| Formula | System | Method | Remark | E_slab+ads − E_slab − E_ads,free [eV] |
|---|---|---|---|---|
| AlMeCl2 adsorbed on α-quartz SiO2(0001) with 9.7 geminal silanols per nm² | molecular adsorption, coverage 0.70 nm⁻² | HSE06-D3//r2SCAN+rVV10 | the same calculation in r2SCAN+rVV10 missed its lab check; counts from the monomer, though the vapour can be largely dimers | -1.52 |
| W(CO)6 adsorbed on Si(100)-(2×1), with one OH and one H on each dimer, and every OH on the same side of the row | coverage 0.85 per nm², intact | rev-vdW-DF2//r2SCAN+rVV10 | not checked against measurements | -0.40 |